Computed values

| Crystal | System | Theory | Remark | Result |
|---|---|---|---|---|
| amorphous indium gallium oxide with an atomic In:Ga ratio of 1:2 | In atom (bonded to 5 O; 3.03 Å from the defect) at an O vacancy holding two H (charge +2; as one H on metal and a hydroxyl; the missing O was bonded to 1 In and 2 Ga; nearest metals Ga at 1.9 Å, In at 2.2 Å, Ga at 2.5 Å, Ga at 2.8 Å and Ga at 3.6 Å) | HSE06 on r2SCAN geometries | such values missed their lab check, which had only other elements; a learned potential made the glass | ¹¹⁵In C_Q 315 MHz |
| amorphous indium gallium oxide with an atomic In:Ga ratio of 3:1 | In atom (neighbours O at 2.16, 2.17, 2.20, 2.27, 2.33 and 2.33 Å; nearest metal In at 3.31 Å; 2.8 Å from the defect) at interstitial H (charge +1; as a hydroxyl; nearest metals In at 2.7 Å, In at 2.7 Å, In at 2.8 Å, Ga at 3.1 Å and In at 3.5 Å) | HSE06 on r2SCAN geometries | such values missed their lab check, which had only other elements; a learned potential made the glass | ¹¹⁵In C_Q 168 MHz; quadrupolar asymmetry parameter ηQ 0.49 |
| amorphous indium gallium oxide with an atomic In:Ga ratio of 1:1 | In atom (bonded to 5 O; 2.75 Å from the defect) at interstitial H (charge +1; as a hydroxyl; nearest metals Ga at 2.3 Å, Ga at 2.5 Å, In at 2.7 Å, In at 2.8 Å and Ga at 3.3 Å) | LAK on r2SCAN geometries | such values missed their lab check, which had only other elements; a learned potential made the glass; includes a lasting rearrangement of the glass | ¹¹⁵In C_Q 127 MHz |
| amorphous indium zinc oxide with an atomic In:Zn ratio of 1:2 | In atom (bonded to 6 O; 3.56 Å from the defect) at an O vacancy holding one H (charge -1; as H on metal; the missing O was bonded to 4 Zn; nearest metals Zn at 1.7 Å, Zn at 1.7 Å, Zn at 1.9 Å, Zn at 2.3 Å and Zn at 3.2 Å) | LAK on r2SCAN geometries | such values missed their lab check, which had only other elements; a learned potential made the glass; it may ionize in a larger cell; metals trap two of the electrons, and in HSE06 such forms are almost never as stable as charge +1 | ¹¹⁵In C_Q 264 MHz |
| amorphous In-Ga-Zn-O (In:Ga:Zn = 3:2:1) | In atom (bonded to 6 O; 2.67 Å from the defect) at interstitial H (charge +1; as a hydroxyl; nearest metals Zn at 2.3 Å, In at 2.4 Å, In at 2.6 Å, In at 2.7 Å and In at 3.5 Å) | DFT (r2SCAN) | such values missed their lab check, which had only other elements; a learned potential made the glass | ¹¹⁵In C_Q 170 MHz; quadrupolar asymmetry parameter ηQ 0.62 |
| amorphous In-Ga-Zn-O (In:Ga:Zn = 3:1:1) | In atom (bonded to 6 O at 2.10 to 2.28 Å), non-defective cell, melt-quench realization 7 | DFT (r2SCAN) | such values missed their lab check, which had only other elements; a learned potential made the glass | ¹¹⁵In C_Q 187 MHz; quadrupolar asymmetry parameter ηQ 0.82 |
| amorphous In-Ga-Zn oxide (In:Ga:Zn = 1:1:4) | In atom (bonded to 6 O; 2.48 Å from the defect) at interstitial H (charge +1; as a hydroxyl; nearest metals Zn at 2.4 Å, In at 2.5 Å, Zn at 2.5 Å, In at 2.6 Å and Zn at 2.7 Å) | HSE06 on r2SCAN geometries | such values missed their lab check, which had only other elements; a learned potential made the glass; includes a lasting rearrangement of the glass | ¹¹⁵In C_Q 266 MHz |
| amorphous In-Ga-Zn-O (In:Ga:Zn = 10:1:1) | In atom (bonded to 6 O; 3.98 Å from the defect) at an O vacancy holding two H (charge +2; as one H on metal and a hydroxyl; the missing O was bonded to 2 In and 1 Ga; nearest metals Ga at 1.8 Å, In at 2.0 Å, In at 2.3 Å, In at 3.2 Å and In at 3.5 Å) | DFT (r2SCAN) | such values missed their lab check, which had only other elements; a learned potential made the glass | ¹¹⁵In C_Q -227 MHz; quadrupolar asymmetry parameter ηQ 0.78 |
| amorphous indium zinc oxide with an atomic In:Zn ratio of 2:1 | In atom (bonded to 5 O; to 6 O without the defect; 2.44 Å from the defect) at an O vacancy with one H 2.7 Å away (charge -1; as H on metal; the missing O was bonded to 3 In and 1 Zn; the metals nearest to the vacant site are In at 1.5 Å, In at 2.1 Å, Zn at 2.2 Å, In at 2.4 Å and In at 3.7 Å) | HSE06 on r2SCAN geometries | such values missed their lab check, which had only other elements; a learned potential made the glass; it may ionize in a larger cell; metals trap two of the electrons, and in HSE06 such forms are almost never as stable as charge +1 | ¹¹⁵In C_Q 233 MHz |
| glassy In2O3 | In atom (with a share of the trapped electrons; neighbours O at 2.06, 2.24, 2.24 and 2.38 Å; nearest metal In at 3.19 Å; 3.72 Å from the defect) at interstitial H (charge -1; as a hydroxyl; nearest metals In at 2.6 Å, In at 2.7 Å, In at 2.7 Å, In at 2.8 Å and In at 2.9 Å) | DFT (r2SCAN) | such values missed their lab check, which had only other elements; a learned potential made the glass; it may ionize in a larger cell; metals trap two of the electrons, and in HSE06 such forms are almost never as stable as charge +1; includes a lasting rearrangement of the glass | ¹¹⁵In C_Q -286 MHz; quadrupolar asymmetry parameter ηQ 0.36 |
| amorphous In-Ga-Zn oxide (In:Ga:Zn = 5:1:3) | In atom (bonded to 6 O at 2.11 to 2.27 Å), defect-free, quenched sample 6 | HSE06 on r2SCAN geometries | such values missed their lab check, which had only other elements; a learned potential made the glass | ¹¹⁵In C_Q -179 MHz |
| amorphous In-Ga-Zn-O (In:Ga:Zn = 4:1:1) | In atom (bonded to 6 O; to 5 O without the defect; 3.92 Å from the defect) at an O vacancy (charge 0; the missing O was bonded to 4 In; nearest metals In at 1.9 Å, In at 2.2 Å, In at 2.3 Å, In at 2.7 Å and In at 3.9 Å) | LAK on r2SCAN geometries | such values missed their lab check, which had only other elements; a learned potential made the glass; the sign means little, as η is near 1 | ¹¹⁵In C_Q -203 MHz |